{"compound": "rutile-type tungsten(IV) oxide", "system": "(100) surface, 12.4 Å slab", "method": "BLYP", "work function φ [eV]": 5.65, "measured": "WO2 (P21/c): work function = 4.95 eV"}
{"compound": "ZrNbN2", "space_group": "P-6m2", "system": "(11-20) surface, 4.6 Å film", "method": "DFT-r2SCAN", "work function φ [eV]": 3.79}
{"compound": "CrPSe4", "space_group": "C2/m", "system": "2D form, 2-layer stack", "method": "rev-vdW-DF2", "work function φ [eV]": 5.38}
{"compound": "Pb3S2Se", "space_group": "P-3m1", "system": "(11-20) surface, 6.3 Å slab", "method": "DFT (LDA)", "work function φ [eV]": 4.40}
{"compound": "Sb2Te3", "space_group": "Immm", "system": "(100) surface, 6.5 Å film", "method": "DFT-PBEsol", "work function φ [eV]": 4.72, "measured": "Sb2Te3 (R-3m): work function = 4.45 eV (bulk material)"}
{"compound": "fluorite-type PtGa2", "system": "(110) surface, 8.4 Å slab", "method": "DFT-PBE", "work function φ [eV]": 4.44}
{"compound": "NbSSe", "space_group": "P63mc", "system": "2D form, 2-layer stack", "method": "PBE+D3(BJ)", "remark": "doubtful", "work function φ [eV]": 5.62}
{"compound": "NaTl-type LiCd", "system": "(111) surface, 7.6 Å slab", "method": "DFT-PBEsol", "work function φ [eV]": 4.13}
{"compound": "Ta2RuCo", "space_group": "P4/mmm", "system": "(110) surface, 8.5 Å slab", "method": "DFT-r2SCAN", "work function φ [eV]": 4.51}
{"compound": "ordered Sc0.8Al0.2N", "space_group": "C2/m", "system": "(100) surface, 4.5 Å slab", "method": "DFT (LDA)", "work function φ [eV]": 3.75}
{"compound": "Hf3ZrTi2N6", "space_group": "C2/m", "system": "(100) surface, 4.7 Å slab", "method": "DFT-PBEsol", "work function φ [eV]": 3.44}
{"compound": "NbCrN", "space_group": "P4/nmm", "system": "(100) surface, 4.5 Å film", "method": "RPBE", "remark": "doubtful", "work function φ [eV]": 3.57}
{"compound": "PtPb", "system": "(10-10)-oriented film, t ≈ 11 Å, outermost Pb atoms replaced with Bi", "method": "DFT-PBE", "work function φ [eV]": 4.19}
{"compound": "ZrN", "system": "(10-10) film, about 8 Å thick, with Hf for the outermost Zr", "method": "rev-vdW-DF2", "work function φ [eV]": 3.72}
{"compound": "Ta2NbSi6", "space_group": "C222", "system": "(001) surface, 6.6 Å slab", "method": "DFT-r2SCAN", "work function φ [eV]": 4.23}
{"compound": "Al2MnCu", "space_group": "P4/mmm", "system": "(110) surface, 8.0 Å slab", "method": "optB88-vdW", "work function φ [eV]": 4.51}
{"compound": "RuC2", "space_group": "Pmmn", "system": "(100) surface, 6.4 Å slab", "method": "optB88-vdW", "work function φ [eV]": 4.73}
{"compound": "Ru2Cu3Al5", "space_group": "C2/m", "system": "(110) surface, 4.0 Å slab", "method": "DFT-PBEsol", "work function φ [eV]": 4.57}
{"compound": "CuO", "space_group": "P42/mmc", "system": "(101) surface, 5.0 Å film", "method": "DFT-PBEsol", "work function φ [eV]": 5.59, "measured": "CuO (C2/c): work function = 5.34 eV (photoemission)"}
{"compound": "tetragonal WSi2", "space_group": "I4/mmm", "system": "(001) surface, 3.9 Å film", "method": "DFT-PBE", "work function φ [eV]": 4.51, "measured": "WSi2 (I4/mmm): work function = 4.62 eV"}
{"compound": "MgIn2", "space_group": "C2/m", "system": "(010) surface, 4.3 Å film", "method": "DFT-PBEsol", "remark": "doubtful", "work function φ [eV]": 3.76}
{"compound": "BaZrFe4P4", "space_group": "C2/m", "system": "(010) surface, 5.7 Å slab", "method": "DFT-PBEsol", "remark": "doubtful", "work function φ [eV]": 3.35}
{"compound": "L12 PtNi3", "system": "(111) surface, 6.3 Å slab", "method": "DFT (LDA)", "work function φ [eV]": 5.58}
{"compound": "B2 CoFe", "system": "(110) surface, 9.9 Å slab", "method": "vdW-DF", "work function φ [eV]": 4.43}
{"compound": "calcium disilicide (CaSi2)", "system": "(11-20)-oriented film, thickness ≈ 12 Å", "method": "DFT-PBE", "work function φ [eV]": 3.86}
{"compound": "HfSeTe", "space_group": "P3m1", "system": "sheet, 1 layer", "method": "PBE+D3(BJ)", "work function φ [eV]": 4.77}
{"compound": "LaMn2Si2", "space_group": "I4/mmm", "system": "(101) surface, 11.1 Å slab", "method": "DFT-r2SCAN", "remark": "doubtful", "work function φ [eV]": 4.63}
{"compound": "alpha-zirconium monosilicide", "system": "(010) surface, 7.6 Å slab", "method": "DFT (LDA)", "work function φ [eV]": 3.81}
{"compound": "TiMoN", "space_group": "Imma", "system": "(100) surface, 8.3 Å slab", "method": "DFT-r2SCAN", "work function φ [eV]": 3.45}
{"compound": "LiAg", "system": "(110)-oriented film, t ≈ 13 Å, outermost Li atoms replaced with Ti", "method": "DFT-PBE", "work function φ [eV]": 4.03}
{"compound": "ordered NbAs0.5P0.5", "space_group": "Imm2", "system": "(100) surface, 6.8 Å slab", "method": "WC", "work function φ [eV]": 4.36}
{"compound": "NbWS2Te2", "space_group": "Cm", "system": "sheet, 1 layer", "method": "DFT (LDA)", "remark": "doubtful", "work function φ [eV]": 5.10}